At the r2SCAN ΔSCF on r2SCAN+rVV10 geometries level, a surface Ni atom (bonded to 5 Al and 4 Ni, and to Cl of the adsorbate; 0.2 Å below the adsorbate-free surface's top heavy atom; one of 2 alike) beside reacted ClF3 (split into Cl (on Al and Ni) and 3 × F (on Al)) on clean NiAl(110) surface (adsorbate coverage of 1.08 per nm²) (remark: its lab check passed, but had no case like this; other products may be lower) shows a Ni 2p3/2 core-level binding energy relative to EF (calibrated against one experimental peak) of 852.30 eV, a Ni 2p3/2 core-level shift with respect to the substrate line of -0.57 eV, a Ni 2p3/2 BE shift from the substrate line (initial-state part only) of -0.52 eV and a final-state relaxation term in BE(Ni 2p3/2) − BE(substrate Ni 2p3/2) of -0.05 eV.
At the HSE06-D3(BJ)//r2SCAN+rVV10 with a ωB97M-V cluster correction level, the etch step (*O)2Si(OH)2 + HF(g) → (*O)SiF(OH)2 + *OH (HF breaking the Si-O back bond; once the site has reacted with 1 H2O) on amorphous SiO2 with a surface OH density of 4.1 nm⁻² (at the silicon atom originally bound to oxygen at 1.61, 1.63, 1.63 and 1.63 Å, with the 1.63 Å bond being cleaved, 1.45 nm² slab model) (remark: r2SCAN+rVV10 missed its lab check on barriers; one patch of a glass that a learned potential made; one site of one small amorphous model; the surface is metastable, as it has a lower form) shows an Ea (from the adsorbed state) of 1.35 eV, a ΔE‡ measured from the separated reactants of 0.79 eV and an energy barrier for the reverse reaction of 1.14 eV.